Simulation summary

## the reaction HI* + O* → OH* + I* on Al-terminated Al3Ta(110)
r²SCAN+rVV10//rev-vdW-DF2 results
remark: the same calculation in rev-vdW-DF2 missed its lab check; the path may rise further; only an estimate, as no saddle converged; the top lies below the separated reactants or products
activation barrier from reactants adsorbed at infinite separation: -0.05 eV

## the reaction CH3* + O* → CH2* + OH* on Ru(0001)
RPBE//rev-vdW-DF2 results
activation barrier from reactants adsorbed at infinite separation: 1.52 eV

## CCHCHC + O → CCHCC + OH reaction with all species adsorbed on Rh(211)
RPBE//rev-vdW-DF2 results
remark: the barrier may be too low, as DFT didn't follow the whole path
activation barrier from reactants adsorbed at infinite separation: 1.53 eV

## reaction MoH2Cp2* + H* → MoHCp2* + H2* on Si-terminated hexagonal MoSi2(10-11)
RPBE//rev-vdW-DF2 results
activation barrier from reactants adsorbed at infinite separation: 0.88 eV